Task: estimate the CCSD(T)//ωB97X-D3(BJ) result for BHBr2 + H2 → BH2Br + HBr (gas-phase protonolysis) (remark: the same calculation in ωB97M-V missed its lab check on activation energies; its basis overbinds saddles with such heavy atoms, so the barrier is probably too low).
Answer: activation enthalpy at 298 K relative to the separated reactants on the singlet surface 124.9 kJ/mol

Task: estimate the r2SCAN+rVV10//rev-vdW-DF2 result for Si3H8* dissociation to SiH3SiH2* and SiH3* on the Si-terminated NbSi2(10-12) surface at a precoverage of 6.5 Br nm⁻² (1.53 nm² cell) (remark: the same calculation in rev-vdW-DF2 missed its lab check on clean surfaces' barriers; the surface itself rearranges; the layer rearranges into a higher form than its reference, and a lower one may exist; only an estimate, as no saddle converged; it binds differently on the clean surface; the clean surface's value is doubtful).
Answer: change in apparent activation energy relative to the clean surface, both measured from the gas phase 3.54 eV

Task: estimate the LAK on r2SCAN geometries result for an O atom (bonded to 1 In and 2 Ga at 1.82 to 2.14 Å) in amorphous indium gallium zinc oxide with an atomic ratio of In:Ga:Zn = 1:4:1 (defect-free, quenched sample 6) (remark: such values missed their lab check; a learned potential made the glass).
Answer: C_Q(¹⁷O) 5.64 MHz

Q: What does r2SCAN+rVV10 give for the reaction Si-Si + CH3OH → Si-OCH3 + H-Si of one molecule with one Si-Si bond in hydrogenated amorphous silicon carbide (SiC:H) with 42% H (modelled as Si40C44H60) (at one 2.4 Å bond picked for a low transition state and for a low product, with the attacked Si bonded to 3 C and 1 Si, and the leaving Si to 3 C and 1 Si at angles of 96°, 101° and 118° to the bond) (remark: barely checked against measurements; the glass is a bond-switching model; probably about 0.2 eV too low, to judge by coupled cluster on molecules)?
A: The E(TS) − E(free molecule) − E(empty glass) is 1.19 eV and the ΔE‡ relative to the molecule's lowest minimum beside the bond is 1.68 eV.